At the HSE06 level, Li2Ni2PdO6 (C2/m) shows a calculated electronic band gap of 2.25 eV.